{"compound": "amorphous InGaZnO4 with 6.9 OH groups/nm²", "system": "Hf atom (in Cl3Hf; bonded to 3 Cl, and to 2 O of the surface) of the adsorbed product of the step O-H* + HfCl4 → O-HfCl3* + HCl, coverage 0.86 × 10¹⁴ cm⁻²", "method": "r2SCAN ΔSCF on r2SCAN+rVV10 geometries", "remark": "its lab check passed, but had no case like this; one small patch, and a learned potential made the glass; the surface is metastable, as it has a lower form; its calibration, in a metal, may not carry over; the product may have lower forms; less sure for a transition metal in a compound", "EB(Hf 4f7/2) (adsorbate-free surface E_vac = 0, calibrated to one experimental line) [eV]": 22.02}
{"compound": "single Ti_Si defect 2.7 Å beneath the Si-terminated IrSi(011) surface", "system": "axis convention b < a < c", "method": "r2SCAN+rVV10 on rescaled rev-vdW-DF2 geometries", "remark": "the same calculation in rev-vdW-DF2 missed its lab check on pure metals", "substitution energy of Ti for Si relative to bulk Ti and bulk Si [eV]": -0.20}
{"compound": "P21/c-phase Hf0.5Zr0.5O2 doped with scandium (6.25% of cations), with oxygen vacancies on 1.56% of oxygen sites for charge compensation and on another 1.56% without compensation", "system": "cell and ions relaxed to zero stress, single Hf15Zr15Sc2O62 SQS cell", "method": "r2SCAN+rVV10", "remark": "not checked against measurements", "εr^S (static, mean)": 18.3, "mean optical dielectric constant": 4.86, "lowest eigenvalue of the clamped static dielectric tensor": 15.4, "intermediate principal clamped static permittivity ε^S": 19.1, "maximum principal static dielectric constant, strain-clamped": 20.4}
{"compound": "Al(C2H5)3Cl(ads) → Al(C2H5)2Cl(ads) + C2H5(ads) on mixed-terminated (Al/Ni) NiAl(110)", "method": "harmonic transition-state theory on r2SCAN+rVV10//rev-vdW-DF2", "remark": "the same calculation in rev-vdW-DF2 missed its lab check on barriers", "log10(k1/s⁻¹), forward step, T = 200 °C": 8.2, "log10(k1/s⁻¹), forward step, T = 300 °C": 9.1, "log10(k1/s⁻¹), forward step, T = 400 °C": 9.8, "300 °C reverse rate constant per site at unit coverages, log10(k/s⁻¹)": 4.3}
{"compound": "pristine Si(100) in the p(2×2) asymmetric-dimer structure", "system": "recoil ejection of Si from the surface, single trajectory, 8.431 eV recoil of the topmost Si atom along the outward surface normal, 3 Si–Si bonds to the substrate, cell area 1.18 nm², T = 0 K", "method": "r2SCAN molecular dynamics", "backward pull on the Si atom 76.47 fs into the trajectory [eV/Å]": 0.61, "backward pull on the Si atom 93.85 fs into the trajectory [eV/Å]": 0.39, "backward pull on the Si atom 112.26 fs into the trajectory [eV/Å]": 0.21}
{"compound": "amorphous SiO2 with one OH group to six Si (modelled as Si36O75H6)", "system": "reaction Si-O + HCl → Si-Cl + H-O of one molecule with one Si-O bond, at one 1.64 Å bond picked for a low transition state, with the attacked Si bonded to 4 O, and the leaving O to 2 Si at an angle of 125° to the bond", "method": "PBE0-D3(BJ) on r2SCAN+rVV10 geometries", "remark": "the glass is a bond-switching model", "theoretical zone-center band gap of the bare supercell before adding the molecule [eV]": 8.32, "theoretical Γ-point band gap of the supercell in the pre-reaction complex [eV]": 8.15, "theoretical Γ–Γ gap of the periodic cell in the product configuration [eV]": 8.05}
{"compound": "an isolated pair of neutral K and Rb atoms", "system": "lowest electronic state found, positive if the Rb end is positive", "method": "scalar-relativistic r2SCAN", "electric dipole moment μ(r = 2 Å) [D]": 0.58, "electric dipole moment μ(r = 2.2 Å) [D]": 0.64, "electric dipole moment μ(r = 2.4 Å) [D]": 0.64, "electric dipole moment μ(r = 2.6 Å) [D]": 0.63, "electric dipole moment μ(r = 2.8 Å) [D]": 0.61, "electric dipole moment μ(r = 3 Å) [D]": 0.61}
{"compound": "WO3 (tungsten trioxide)", "space_group": "P2_1/c, No. 14", "system": "point defect Mg(i)", "method": "r²SCAN", "closest magnesium–oxygen distance, charge state +2 [Å]": 2.12}
{"compound": "α-quartz silica", "system": "point defect Se(O), μ_tot(q = +2) = 2 μB, μ_tot(q = +1) = 1 μB, q = +2 in a metastable atomic configuration", "method": "HSE06", "remark": "one vibration describes it poorly; such values missed their lab check", "effective mode energy in charge state +2, one-dimensional +2/+1 configuration coordinate [meV]": 53, "dimensionless Huang–Rhys coupling constant S for the defect relaxing in charge state +1 from its charge +2 geometry": 44, "effective mode energy in charge state +1, one-dimensional +2/+1 configuration coordinate [meV]": 34}
{"compound": "(100) face of iridium with one tantalum atom incorporated substitutionally in its first atomic layer", "method": "r2SCAN+rVV10 on rescaled rev-vdW-DF2 geometries", "remark": "the same calculation in rev-vdW-DF2 missed its lab check on pure metals; the real surface reconstructs, unlike this one", "substitution energy of Ta for Ir relative to bulk Ta and bulk Ir [eV]": -1.75, "solute segregation energy (zero at the corresponding site 3.8 Å deep, negative where this site is more stable) [eV]": 0.29}
{"compound": "short-circuited Ru(0001)/Pca2_1-Hf0.5Zr0.5O2(111)/Ru(0001) heterostructure", "system": "6 cation planes thick, ordered alloy, hcp Ru strained to fit the film, abrupt single-domain model, polarization counted from cubic fluorite, with 1/2 H added for each outermost cation at its top interface, at the bottom electrode", "method": "r2SCAN+rVV10", "remark": "this method missed its lab check; includes any change in the interface's bonding", "ΔΦB for electrons (P away from electrode − P toward electrode) [eV]": -0.19, "n-type SBH difference between polarization states (away from minus toward the electrode, scaled to large film thickness) [eV]": -0.18, "eff. screening length [Å]": -0.025}
{"compound": "rock salt GaN with Gd on 8.33% of the cation sites", "system": "stress-free, one quasi-random Ga44Gd4N48 cell", "method": "r2SCAN+rVV10", "remark": "not checked against measurements", "a-axis lattice parameter [Å]": 4.298}